LiNbO3-type ZnPbO3 by r²SCAN shifted to the HSE06 gap → refractive index at 589 nm (across c) 2.76, refractive index at 589 nm (along c) 2.73
orthorhombic RhCs2O3 (Cmcm) by r²SCAN+rVV10 shifted to the HSE06 gap → refractive index at 589 nm (along a) 3.35, refractive index at 589 nm (along b) 1.95, refractive index at 589 nm (along c) 1.71
triclinic C12H8Br2CuN2O5 (P-1) by r²SCAN+rVV10 shifted to the HSE06 gap → refractive index at 589 nm (at 40° from a) 1.63, refractive index at 589 nm (at 32° from b) 1.78, refractive index at 589 nm (at 23° from c) 1.96
trigonal ThNaKBr6 (P-31c) by r²SCAN+rVV10 shifted to the HSE06 gap → refractive index at 589 nm (across c) 1.76, refractive index at 589 nm (along c) 1.75
trigonal Fr2SnN6H12 (P-3) by r²SCAN shifted to the HSE06 gap → refractive index at 589 nm (across c) 1.77, refractive index at 589 nm (along c) 1.72
hexagonal NaPuO5C (P6_3/mmc) by r²SCAN shifted to the HSE06 gap → refractive index at 589 nm (across c) 1.68, refractive index at 589 nm (along c) 1.88
monoclinic CrMn2O4 (C2/c) by r²SCAN+U shifted to the HSE06 gap → refractive index at 589 nm (perpendicular to the ab plane) 2.14, refractive index at 589 nm (along b) 2.27, refractive index at 589 nm (along a) 2.32
triclinic CuMn2As2O8 (P-1) by r²SCAN+U shifted to the HSE06 gap → refractive index at 589 nm (at 28° from c) 1.81, refractive index at 589 nm (at 10° from b) 1.96, refractive index at 589 nm (at 41° from a) 2.06
orthorhombic Cs4AtCl3 (Cmmm) by r²SCAN+rVV10 shifted to the HSE06 gap → refractive index at 589 nm (along a) 1.68, refractive index at 589 nm (along b) 1.67, refractive index at 589 nm (along c) 1.67
orthorhombic CaAlO4B (Ccc2) by r²SCAN shifted to the HSE06 gap → refractive index at 589 nm (along a) 1.59, refractive index at 589 nm (along b) 1.58, refractive index at 589 nm (along c) 1.61
RbNaMgTe2 (I-4m2) by r²SCAN+rVV10 shifted to the HSE06 gap → refractive index at 589 nm (across c) 2.34, refractive index at 589 nm (along c) 2.38
monoclinic Cr3Mn13O32 (C2/m) by r²SCAN+U shifted to the HSE06 gap → refractive index at 589 nm (along b) 2.57, refractive index at 589 nm (along c) 2.57, refractive index at 589 nm (perpendicular to the bc plane) 2.79
monoclinic Na2SHBr (P2_1/m) by r²SCAN shifted to the HSE06 gap → refractive index at 589 nm (at 34° from c) 1.76, refractive index at 589 nm (along b) 1.76, refractive index at 589 nm (at 40° from a) 1.77
orthorhombic BeZnS2 (Pmn2_1) by r²SCAN shifted to the HSE06 gap → refractive index at 589 nm (along a) 2.32, refractive index at 589 nm (along b) 2.35, refractive index at 589 nm (along c) 2.33
monoclinic N3H13S2O8 (C2) by r²SCAN+rVV10 shifted to the HSE06 gap → refractive index at 589 nm (at 22° from c) 1.54, refractive index at 589 nm (along b) 1.54, refractive index at 589 nm (at 29° from a) 1.55; vs experiment: N3H13S2O8 (letovicite, C2/c): refractive index = 1.526 (single crystal, at 589 nm, single listed index)
C22H17P (P21) by r²SCAN+rVV10 shifted to the HSE06 gap → refractive index at 589 nm (at 10° from a) 1.85, refractive index at 589 nm (along b) 2.07, refractive index at 589 nm (nearly perpendicular to the ab plane) 2.66
krausite (KFe(SO4)2·H2O) by r²SCAN+U shifted to the HSE06 gap → refractive index at 589 nm (at 10° from c) 1.65, refractive index at 589 nm (nearly perpendicular to the bc plane) 1.71, refractive index at 589 nm (along b) 1.73; vs experiment: refractive index = 1.65 (krausite, at 589 nm, single listed value)
rhombohedral ScKSeS (R3m) by r²SCAN shifted to the HSE06 gap → refractive index at 589 nm (across c) 2.55, refractive index at 589 nm (along c) 2.31
rhombohedral Cu2RbSbBr6 (R-3) by r²SCAN+rVV10 shifted to the HSE06 gap → refractive index at 589 nm (across c) 2.23, refractive index at 589 nm (along c) 1.99
trigonal ThGaKCl6 (P-31c) by r²SCAN+rVV10 shifted to the HSE06 gap → refractive index at 589 nm (across c) 1.82, refractive index at 589 nm (along c) 1.78
C17H15BrO2S (P-1) by r²SCAN+rVV10 shifted to the HSE06 gap → refractive index at 589 nm (at 21° from a) 1.62, refractive index at 589 nm (at 23° from b) 1.96, refractive index at 589 nm (at 23° from c) 2.33
monoclinic InMnPbCl5 (C2/c) by r²SCAN+U+rVV10 shifted to the HSE06 gap → refractive index at 589 nm (nearly perpendicular to the ab plane) 1.95, refractive index at 589 nm (at 8° from a) 1.98, refractive index at 589 nm (along b) 2.02
monoclinic RuAsTe (P2_1/c) by r²SCAN shifted to the HSE06 gap → refractive index at 589 nm (along b) 4.86, refractive index at 589 nm (at 46° from a) 4.94, refractive index at 589 nm (at 22° from c) 5.45
CsRb(SH)2 (Pm) by r²SCAN+rVV10 shifted to the HSE06 gap → refractive index at 589 nm (at 27° from a) 1.72, refractive index at 589 nm (at 14° from c) 1.74, refractive index at 589 nm (along b) 1.74
Ba2Zn2Sb2O (P63/mmc) by r²SCAN+rVV10 shifted to the HSE06 gap → refractive index at 589 nm (across c) 4.24, refractive index at 589 nm (along c) 3.15
Li3Ho3ZrS8 (R-3m) by r²SCAN shifted to the HSE06 gap → refractive index at 589 nm (across c) 2.63, refractive index at 589 nm (along c) 2.43
C8H16BaN4O9S2 (P-1) by r²SCAN+rVV10 shifted to the HSE06 gap → refractive index at 589 nm (at 50° from b) 1.57, refractive index at 589 nm (at 35° from a) 1.95, refractive index at 589 nm (at 17° from c) 1.98
tetragonal InAgSe2 by r²SCAN+rVV10 shifted to the HSE06 gap → refractive index at 589 nm (across c) 2.93, refractive index at 589 nm (along c) 2.82; vs experiment: refractive index = 2.6251 (at 10000 nm, in the basal plane), refractive index = 2.6274 (at 10000 nm, along c)
C9H8ClNO3 (P-1) by r²SCAN+rVV10 shifted to the HSE06 gap → refractive index at 589 nm (at 45° from b) 1.55, refractive index at 589 nm (at 35° from a) 1.83, refractive index at 589 nm (at 41° from c) 2.02
orthorhombic FeMg2Na2H8 (Pbam) by r²SCAN shifted to the HSE06 gap → refractive index at 589 nm (along a) 1.79, refractive index at 589 nm (along b) 1.85, refractive index at 589 nm (along c) 1.89
NiF3 (C2) by r²SCAN+U shifted to the HSE06 gap → refractive index at 589 nm (at 30° from a) 2.14, refractive index at 589 nm (along b) 2.44, refractive index at 589 nm (at 32° from c) 3.32
monoclinic C16H14CdN2O6 (C2/c) by r²SCAN+rVV10 shifted to the HSE06 gap → refractive index at 589 nm (along a) 1.62, refractive index at 589 nm (along b) 1.99, refractive index at 589 nm (perpendicular to the ab plane) 2.12